Simulation summary

According to DFT (r2SCAN), Zn4Ni4AuPd7 (Fd-3m) (far pair) has a density of states within about 0.4 eV of the Fermi level of 0.671 states/eV per atom, a spin polarisation near the Fermi level of -60.21 %, a net spin moment of the cell of 6.053 μB and a largest spin moment on one atom of 0.792 μB.
At the hybrid DFT (HSE06) level, a (001)-cut slab of SnSr2 (about 10 Å thick, with Ba for the outermost Sr) shows an electron affinity of 1.89 eV.
At the OFR2 level, a neutral Sn vacancy in SnPdTi6 (Pm-3) (32-atom cell, from the pure elements) (remark: doubtful: it includes the strain energy of another functional's geometry) shows a formation energy of 4.07 eV.
According to hybrid DFT (HSE06), BiMg2N (11-20) (R-3m) (6.6 Å film) has an ionization potential of 3.88 eV.
According to DFT-PBEsol, the (100) surface of LiSr2RuO6 (I4/m) (5.4 Å film) has a surface energy of 1.06 J/m².
According to PET-MAD-S 1.6 (machine-learned potential), La4H3F9 (Cm) has a formation energy of -3.54 eV per atom.
According to DFT-PBEsol, N incorporated on the O sublattice (4-fold site) in CrRbS2O8 (P-3) (1 in 24) has a net spin moment of the cell of 8 μB and a largest spin moment on one atom of 2.292 μB.
According to PET-MAD-S 1.6+D3(BJ) (machine-learned potential), KClF6 (R-3) has a lowest optical phonon at the zone centre (negative if imaginary) of 71.47 cm⁻¹.
According to DFT (r2SCAN), Si incorporated on the Ge sublattice in Ge3P4 (P-43m) (1 in 24) has a substitution energy of -0.37 eV.
At the DFT-PBEsol level, ZnCa3Sr (010) (Cm) (8.2 Å film) shows a work function of 2.77 eV.
According to DFT (r2SCAN), a neutral N vacancy (next to 2 Al and 2 Ga) in Ga3Al5N4P4 (Pm) (32-atom cell) has a mean outward shift of the defect site's first shell of neighbours of -0.073 Å and a largest shift of a host atom of 0.409 Å.
According to MS-PBEl, a neutral Rh vacancy (site 1 of 3) in Rh5Y4Mg (P4/mmm) (40-atom cell, from the pure elements) (remark: doubtful: it includes the strain energy of another functional's geometry) has a formation energy of 1.69 eV.
At the SG4 level, Pt incorporated on the Ru sublattice in IrRuYB2 (I-4m2) (1 in 5) shows a density of states within about 0.4 eV of the Fermi level of 0.307 states/eV per atom.
At the r²SCAN+SOC level, AuPt5Mg6 (P2/m) shows a density of states within about 0.4 eV of the Fermi level of 0.227 states/eV per atom.
According to DFT (r2SCAN), TaNaN2 (110) (I-42d) (7.5 Å film) has an ionization potential of 3.93 eV.
According to DFT (r2SCAN), Cd incorporated on the Ag sublattice (site 3 of 3) in AgCo (P-3m1) (16.7% Cd) has a density of states within about 0.4 eV of the Fermi level of 0.686 states/eV per atom, a spin polarisation near the Fermi level of -63.32 %, a net spin moment of the cell of 11.63 μB and a largest spin moment on one atom of 2.113 μB.
At the DD-RSH-CAM level, ordered Si0.5Ge0.5C2N4 (P-43m) (remark: doubtful: the step to a band edge, which was taken from another method's bands, may not hold here) shows a theoretical band gap of 7.71 eV.
At the AM05 level, a neutral Cd vacancy (site 1 of 4) in Cd4Mg2Se3Te3 (Cm) (36-atom cell, from the pure elements) (remark: doubtful: it includes the strain energy of another functional's geometry) shows a formation energy of 2.87 eV.
At the r²SCAN+D3(BJ) level, Hf2O (010) (Pnnm) (8.5 Å film) shows a surface energy of 3.09 J/m².
At the r²SCAN+D3(BJ)-ATM level, Te incorporated on the Be sublattice in orthorhombic BeSiN2 (Pna21) (1 in 8) shows a substitution energy of 11.05 eV.
According to WC, a neutral Ti vacancy in TiSi3TaC5 (P3m1) (40-atom cell) has a density of states within about 0.4 eV of the Fermi level of 0.212 states/eV per atom.
According to PET-MAD-S 1.6 (machine-learned potential), Sn2AsTe (R3m) has a lowest optical phonon at the zone centre (negative if imaginary) of 48.09 cm⁻¹.
At the r²SCAN+D3(BJ) level, Sr4PdAu3Zn4 (Pm) shows a formation energy of -0.59 eV per atom.
According to r²SCAN+SOC, LaCa5N4 (100) (C2/m) (15.2 Å film) has a work function of 3.12 eV.
According to PET-MAD-S 1.6 (machine-learned potential), ZrHf4BN4 (I4/m) has an elastic constant C44 of 128.8 GPa, a highest zone-centre vibration of the computed cell of 669.6 cm⁻¹, an energy of mixing from Hf5BN4 and Zr5BN4 in the I4/m structure of -4.671 meV/atom, a Poisson's ratio (Hill average) of 0.203, a longitudinal speed of sound in a polycrystal of 5.966 km/s and a transverse speed of sound in a polycrystal of 3.644 km/s.
According to vdW-DF, V2AlC MAX phase (P63/mmc) has a density of states within about 0.4 eV of the Fermi level of 0.557 states/eV per atom.
According to rVV10, a sheet of Ag2TeI6 (P-31m) (1 layer) has a cleavage energy of 0.29 J/m².
According to DFT (r2SCAN), FrK2AgAu2Bi2 (C2/m) has a bulk modulus of 19 GPa.
According to rVV10, Sb6SeTe8 (C2/m) has a theoretical band gap of 0.00 eV.
According to DFT (r2SCAN), InTi8 (I4/mmm) (remark: doubtful: it includes the strain energy of another functional's geometry) has a formation energy of -0.06 eV per atom.
According to hybrid DFT (HSE06), Zr2NbCN2 (P-3m1) has a theoretical band gap of 0.00 eV.
According to hybrid DFT (HSE06), the (100) surface of Ti2Mo2N3 (I4/mmm) (10.5 Å film) has a theoretical band gap of 0.00 eV.